Calculations on CdGa2As2 in Cmmm (at 4 GPa) with r2SCAN meta-GGA (remark: doubtful) yield a density of states N(E) averaged over approximately EF ± 0.2 eV of 0.357 states/eV per atom.

With MACE-MPA-0 (machine-learned potential), we obtain for orthorhombic PtPd2Ni3Si3 in Amm2, orthorhombic a volume of 13 Å^3/atom.

With DFT (PBEsol), we obtain for hexagonal Hg2SbI in P-6m2, hexagonal (under 0.5 GPa pressure) a cell length a of 4.126 angstrom, a lattice parameter c of 7.799 angstrom, a density of 9.386 g/cc, an average distance from each atom to its closest neighbor of 3.023 angstrom and an average of the 7 shortest interatomic distances from the Hg site of 3.146 angstrom.

Calculations on MgPb3ZnTe5 in Cm with optB86b-vdW yield a computed band gap Eg of 0.4 eV.

Calculations on orthorhombic Ti3MoSi4 in Pmmm, orthorhombic with DFT-LDA yield a volume of 14 Å^3/atom.

With rev-vdW-DF2, we obtain for a 2D form of ReSTe (remark: doubtful) a workfunction of 4.8 eV.

Calculations on Mg4Se3S in Pm-3m with DFT (PBE) yield a bulk elastic modulus of 64 GPa.

Calculations on Lu3CuS3Te2 in P-62m (+3% biaxial strain in the (10-10) plane) with MACE-MPA-0 (machine-learned potential) yield a ΔE vs. the undeformed cell of 5.437 meV per atom and a mean biaxial stress (tension positive) of 0.983 GPa.